Simulation summary

Compound & System & Method & Remark & Result \\
\hline
ligand exchange [Ga(C$_{2}$H$_{4}$NO$_{2}$)(H$_{2}$O)$_{4}$]²⁺ + C$_{2}$H$_{4}$NO$_{2}$⁻ ⇄ [Ga(C$_{2}$H$_{4}$NO$_{2}$)$_{2}$(H$_{2}$O)$_{2}$]⁺ + 2 H$_{2}$O in aqueous medium & ligand, in any protonation state: glycinate & DLPNO-CCSD(T)/CBS//B3LYP-D4 plus ωB97M-V/SMD solvation with no outer waters & the same calculation in ωB97M-V/SMD missed its lab check; the method's mean absolute error on like measurements is 9.5 log units & log10 K$_{assoc}$ at T = 25 °C 21.1 \\
the aqueous equilibrium [Cu(H2O)4]⁺ + C2H2O2S²⁻ ⇌ [Cu(C2H2O2S)(H2O)2]⁻ + 2 H2O & ligand, in any protonation state: thioglycolate & ωB97M-V/SMD//B3LYP-D4 with 12 explicit outer waters plus a DLPNO-CCSD(T) correction found without them & the same calculation in ωB97M-V/SMD missed its lab check; the method's mean absolute error on like measurements is 2.3 log units & log10 K$_{assoc}$ at T = 25 °C 14.5 \\
the aqueous equilibrium [Sn(H2O)6]⁴⁺ + F⁻ ⇌ [SnF(H2O)5]³⁺ + H2O & - & PBE0-D3(BJ)/SMD//B3LYP-D4 with no outer waters & the same calculation in ωB97M-V/SMD missed its lab check; the method's mean absolute error on like measurements is 8.8 log units & log10 K$_{assoc}$ at T = 25 °C 32.6 \\
the aqueous equilibrium [Ru(H2O)6]²⁺ + C3H3N2⁻ ⇌ [Ru(C3H4N2)(OH)(H2O)4]⁺ + H2O & ligand, in any protonation state: imidazole & PBE0-D3(BJ)/SMD//B3LYP-D4 with 12 explicit outer waters & the same calculation in ωB97M-V/SMD missed its lab check; the method's mean absolute error on like measurements is 2.2 log units; a structure keeps a stray imaginary mode & log10 K$_{assoc}$ at T = 25 °C 19.3 \\
the aqueous equilibrium [In(H2O)6]³⁺ + P2O7⁴⁻ ⇌ [In(HP2O7)(OH)(H2O)3]⁻ + 2 H2O & ligand, in any protonation state: pyrophosphate & PBE0-D3(BJ)/SMD//B3LYP-D4 with no outer waters & the same calculation in ωB97M-V/SMD missed its lab check; the method's mean absolute error on like measurements is 8.8 log units & log10 K$_{assoc}$ at T = 25 °C 43.4 \\
ligand substitution [Cd(H$_{2}$O)$_{7}$]²⁺ + NH$_{2}$OH ⇄ [Cd(NH$_{2}$OH)(H$_{2}$O)$_{5}$]²⁺ + 2 H$_{2}$O in aqueous medium & ligand, in any protonation state: hydroxylamine & ωB97M-V/SMD//B3LYP-D4 with no outer waters & this method missed its lab check; the method's mean absolute error on like measurements is 8.1 log units & log10 K$_{assoc}$ at T = 25 °C 2.2; standard Gibbs free energy of reaction at 25 °C -12.4 kJ mol⁻¹ \\
the aqueous equilibrium [Ru(H2O)6]³⁺ + CH2N5⁻ ⇌ [Ru(CH3N5)(OH)(H2O)4]²⁺ + H2O & ligand, in any protonation state: 5-aminotetrazolate & ωB97M-V/SMD//B3LYP-D4 with 12 explicit outer waters & this method missed its lab check; the method's mean absolute error on like measurements is 1.8 log units & log10 K$_{assoc}$ at T = 25 °C 12.9; standard Gibbs free energy of reaction at 25 °C -73.6 kJ mol⁻¹ \\
ligand exchange [Hg(H$_{2}$O)$_{6}$]²⁺ + C$_{2}$H$_{2}$N$_{3}$⁻ ⇄ [Hg(C$_{2}$H$_{3}$N$_{3}$)(OH)(H$_{2}$O)]⁺ + 4 H$_{2}$O in aqueous medium & ligand, in any protonation state: 1,2,4-triazole & ωB97M-V/SMD//B3LYP-D4 with no outer waters & this method missed its lab check; the method's mean absolute error on like measurements is 8.1 log units & log10 K$_{assoc}$ at T = 25 °C 21.8; standard Gibbs free energy of reaction at 25 °C -124.5 kJ mol⁻¹ \\
ligand substitution [Zn(H$_{2}$O)$_{6}$]²⁺ + C$_{2}$H$_{7}$NO ⇄ [Zn(C$_{2}$H$_{7}$NO)(H$_{2}$O)$_{4}$]²⁺ + 2 H$_{2}$O in aqueous medium & ligand, in any protonation state: ethanolamine & ωB97M-V/SMD//B3LYP-D4 with no outer waters & this method missed its lab check; the method's mean absolute error on like measurements is 8.1 log units & log10 K$_{assoc}$ at T = 25 °C 6.6; standard Gibbs free energy of reaction at 25 °C -37.9 kJ mol⁻¹ \\
aqueous complex-formation reaction Ag(H$_{2}$O)$_{4}$⁺ + C$_{2}$H$_{4}$NO$_{2}$⁻ = Ag(C$_{2}$H$_{4}$NO$_{2}$)(H$_{2}$O)$_{2}$⁰ + 2 H$_{2}$O & ligand, in any protonation state: glycinate & ωB97M-V/SMD//B3LYP-D4 with 12 explicit outer waters & this method missed its lab check; the method's mean absolute error on like measurements is 1.8 log units & log10 K$_{assoc}$ at T = 25 °C 1.6; standard Gibbs free energy of reaction at 25 °C -9.2 kJ mol⁻¹ \\
aqueous equilibrium [Co(SO4)(H2O)5] + SO4²⁻ ⇌ [Co(SO4)2(H2O)4]²⁻ + H2O & ligand, in any protonation state: sulfate & ωB97M-V/SMD//B3LYP-D4 with 12 explicit outer waters & this method missed its lab check; the method's mean absolute error on like measurements is 1.8 log units & log10 K$_{assoc}$ at T = 25 °C 2.4; standard Gibbs free energy of reaction at 25 °C -13.6 kJ mol⁻¹ \\
aqueous complex formation ([Ca(H$_{2}$O)$_{9}$]^2+ + C$_{6}$H$_{4}$O$_{2}$^2- = [Ca(C$_{6}$H$_{4}$O$_{2}$)(H$_{2}$O)$_{6}$] + 3 H$_{2}$O) & ligand, in any protonation state: catecholate & PBE0-D3(BJ)/SMD//B3LYP-D4 with no outer waters & the same calculation in ωB97M-V/SMD missed its lab check; the method's mean absolute error on like measurements is 8.8 log units & log10 K$_{assoc}$ at T = 25 °C 18.9 \\
the aqueous equilibrium [Ce(H2O)8]³⁺ + NH3 ⇌ [Ce(NH3)(H2O)8]³⁺ & - & r²SCAN-D4/SMD//B3LYP-D4 with no outer waters & the same calculation in ωB97M-V/SMD missed its lab check; the method's mean absolute error on like measurements is 8.8 log units; Ce's f orbital was held fixed, which can move it by several kJ/mol & log10 K$_{assoc}$ at T = 25 °C 0.7 \\
aqueous complex formation ([Mg(H$_{2}$O)$_{6}$]^2+ + C$_{6}$H$_{4}$O$_{2}$^2- = [Mg(C$_{6}$H$_{4}$O$_{2}$)(H$_{2}$O)$_{4}$] + 2 H$_{2}$O) & ligand, in any protonation state: catecholate & ωB97M-V/SMD//B3LYP-D4 with no outer waters & this method missed its lab check; the method's mean absolute error on like measurements is 8.1 log units & log10 K$_{assoc}$ at T = 25 °C 20.4; standard Gibbs free energy of reaction at 25 °C -116.5 kJ mol⁻¹ \\
the aqueous equilibrium [Cu(H2O)6]²⁺ + N2H4 ⇌ [Cu(N2H4)(H2O)5]²⁺ + H2O & ligand, in any protonation state: hydrazine & r²SCAN-D4/SMD//B3LYP-D4 with 12 explicit outer waters & the same calculation in ωB97M-V/SMD missed its lab check; the method's mean absolute error on like measurements is 1.9 log units & log10 K$_{assoc}$ at T = 25 °C 5.7 \\
binding of the C$_{6}$H$_{4}$N$_{3}$⁻ anion to [Fe(H$_{2}$O)$_{6}$]²⁺ yielding [Fe(C$_{6}$H$_{4}$N$_{3}$)(H$_{2}$O)$_{5}$]⁺ + H$_{2}$O in water & ligand, in any protonation state: benzotriazole & PBE0-D3(BJ)/SMD//B3LYP-D4 with no outer waters & the same calculation in ωB97M-V/SMD missed its lab check; the method's mean absolute error on like measurements is 8.8 log units & log10 K$_{assoc}$ at T = 25 °C 7.3 \\
aqueous complex formation ([Pb(H$_{2}$O)$_{6}$]^2+ + C$_{6}$H$_{4}$O$_{2}$^2- = [Pb(C$_{6}$H$_{4}$O$_{2}$)(H$_{2}$O)$_{2}$] + 4 H$_{2}$O) & ligand, in any protonation state: catecholate & r²SCAN-D4/SMD//B3LYP-D4 with 12 explicit outer waters & the same calculation in ωB97M-V/SMD missed its lab check; the method's mean absolute error on like measurements is 1.9 log units & log10 K$_{assoc}$ at T = 25 °C 14.6 \\
formation of [Al(HO$_{2}$)(H$_{2}$O)$_{5}$]²⁺ from [Al(H$_{2}$O)$_{6}$]³⁺ and HO$_{2}$⁻ in aqueous solution with release of H$_{2}$O & ligand, in any protonation state: peroxide & PBE0-D3(BJ)/SMD//B3LYP-D4 with no outer waters & the same calculation in ωB97M-V/SMD missed its lab check; the method's mean absolute error on like measurements is 8.8 log units & log10 K$_{assoc}$ at T = 25 °C 18.8 \\
complexation equilibrium Cu(H$_{2}$O)$_{4}$⁺ + NH$_{2}$OH = Cu(NH$_{2}$OH)(H$_{2}$O)$_{3}$⁺ + H$_{2}$O in aqueous medium & ligand, in any protonation state: hydroxylamine & PBE0-D3(BJ)/SMD//B3LYP-D4 with no outer waters & the same calculation in ωB97M-V/SMD missed its lab check; the method's mean absolute error on like measurements is 8.8 log units & log10 K$_{assoc}$ at T = 25 °C 5.7 \\
complexation equilibrium Au(NH$_{3}$)(H$_{2}$O)⁺ + NH$_{3}$ = Au(NH$_{3}$)$_{2}$⁺ + H$_{2}$O in aqueous medium & - & DLPNO-CCSD(T)/CBS//B3LYP-D4 plus ωB97M-V/SMD solvation with no outer waters & the same calculation in ωB97M-V/SMD missed its lab check; the method's mean absolute error on like measurements is 9.5 log units & log10 K$_{assoc}$ at T = 25 °C 13.4 \\
aqueous complex-formation reaction Cu(H$_{2}$O)$_{4}$⁺ + CH$_{2}$N$_{5}$⁻ = Cu(CH$_{2}$N$_{5}$)(H$_{2}$O)⁰ + 3 H$_{2}$O & ligand, in any protonation state: 5-aminotetrazolate & ωB97M-V/SMD//B3LYP-D4 with 12 explicit outer waters plus a DLPNO-CCSD(T) correction found without them & the same calculation in ωB97M-V/SMD missed its lab check; the method's mean absolute error on like measurements is 2.3 log units & log10 K$_{assoc}$ at T = 25 °C 9.7 \\
[Hg(H$_{2}$O)$_{6}$]²⁺(aq) + C$_{2}$H$_{3}$N$_{3}$(aq) ⇌ [Hg(C$_{2}$H$_{3}$N$_{3}$)(H$_{2}$O)$_{5}$]²⁺(aq) + H$_{2}$O & ligand, in any protonation state: 1,2,4-triazole & ωB97M-V/C-PCM//B3LYP-D4 with no outer waters & the same calculation in ωB97M-V/SMD missed its lab check & log10 K$_{assoc}$ at T = 25 °C 5.6 \\
reaction between neutral NH$_{2}$OH and the [Ag(NH$_{2}$OH)(H$_{2}$O)$_{3}$]⁺ cation in water that yields [Ag(NH$_{2}$OH)$_{2}$(H$_{2}$O)]⁺ and releases 2 H$_{2}$O & ligand, in any protonation state: hydroxylamine & DLPNO-CCSD(T)/CBS//B3LYP-D4 plus ωB97M-V/SMD solvation with no outer waters & the same calculation in ωB97M-V/SMD missed its lab check; the method's mean absolute error on like measurements is 9.5 log units & log10 K$_{assoc}$ at T = 25 °C 4.9 \\
the aqueous equilibrium [Ti(H2O)7]⁴⁺ + Cl⁻ ⇌ [TiCl(H2O)5]³⁺ + 2 H2O & - & PBE0-D3(BJ)/SMD//B3LYP-D4 with 12 explicit outer waters & the same calculation in ωB97M-V/SMD missed its lab check; the method's mean absolute error on like measurements is 2.2 log units & log10 K$_{assoc}$ at T = 25 °C 9.5 \\
C$_{2}$H$_{6}$O$_{2}$ binding to [In(H$_{2}$O)$_{6}$]³⁺ in water (giving [In(C$_{2}$H$_{6}$O$_{2}$)(H$_{2}$O)$_{5}$]³⁺ + H$_{2}$O) & ligand, in any protonation state: ethylene glycol & PBE0-D3(BJ)/SMD//B3LYP-D4 with no outer waters & the same calculation in ωB97M-V/SMD missed its lab check; the method's mean absolute error on like measurements is 8.8 log units & log10 K$_{assoc}$ at T = 25 °C -0.3 \\
the aqueous equilibrium [Cu(H2O)6]²⁺ + HO2⁻ ⇌ [Cu(HO2)(H2O)4]⁺ + 2 H2O & ligand, in any protonation state: peroxide & ωB97M-V/SMD//B3LYP-D4 with no outer waters & this method missed its lab check; the method's mean absolute error on like measurements is 8.1 log units & log10 K$_{assoc}$ at T = 25 °C 16.0; standard Gibbs free energy of reaction at 25 °C -91.4 kJ mol⁻¹ \\
ligand exchange [Mg(H$_{2}$O)$_{6}$]²⁺ + C$_{2}$H$_{4}$NO$_{2}$⁻ ⇄ [Mg(C$_{2}$H$_{4}$NO$_{2}$)(H$_{2}$O)$_{4}$]⁺ + 2 H$_{2}$O in aqueous medium & ligand, in any protonation state: glycinate & PBE0-D3(BJ)/SMD//B3LYP-D4 with no outer waters & the same calculation in ωB97M-V/SMD missed its lab check; the method's mean absolute error on like measurements is 8.8 log units & log10 K$_{assoc}$ at T = 25 °C 9.2 \\
complex-formation step [Cu(H$_{2}$O)$_{4}$]⁺ + CH$_{3}$O$_{3}$S⁻ → [Cu(CH$_{3}$O$_{3}$S)(H$_{2}$O)$_{3}$] + H$_{2}$O in aqueous medium & ligand, in any protonation state: methanesulfonate & r²SCAN-D4/SMD//B3LYP-D4 with 12 explicit outer waters & the same calculation in ωB97M-V/SMD missed its lab check; the method's mean absolute error on like measurements is 1.9 log units & log10 K$_{assoc}$ at T = 25 °C 0.5 \\
formation of [Ru(CN)(H$_{2}$O)$_{5}$]²⁺ from [Ru(H$_{2}$O)$_{6}$]³⁺ and CN⁻ in aqueous solution with release of H$_{2}$O & ligand, in any protonation state: cyanide & ωB97M-V/C-PCM//B3LYP-D4 with no outer waters & the same calculation in ωB97M-V/SMD missed its lab check & log10 K$_{assoc}$ at T = 25 °C 29.9 \\
the aqueous equilibrium [In(H2O)6]³⁺ + H2PO2⁻ ⇌ [In(H2PO2)(H2O)5]²⁺ + H2O & ligand, in any protonation state: hypophosphite & LC-ωPBE-D3(BJ)/SMD//B3LYP-D4 with no outer waters & the same calculation in ωB97M-V/SMD missed its lab check; the method's mean absolute error on like measurements is 8.8 log units & log10 K$_{assoc}$ at T = 25 °C 11.6 \\
aqueous equilibrium [InF2(H2O)4]⁺ + F⁻ ⇌ [InF3(H2O)4] & - & LC-ωPBE-D3(BJ)/SMD//B3LYP-D4 with no outer waters & the same calculation in ωB97M-V/SMD missed its lab check; the method's mean absolute error on like measurements is 8.8 log units; a structure keeps a stray imaginary mode & log10 K$_{assoc}$ at T = 25 °C 11.3 \\
aqueous-phase conversion of [RhCl5(H2O)]²⁻ to [RhCl6]³⁻ by uptake of Cl⁻ and loss of H2O & - & LC-ωPBE-D3(BJ)/SMD//B3LYP-D4 with no outer waters & the same calculation in ωB97M-V/SMD missed its lab check; the method's mean absolute error on like measurements is 8.8 log units & log10 K$_{assoc}$ at T = 25 °C -2.3 \\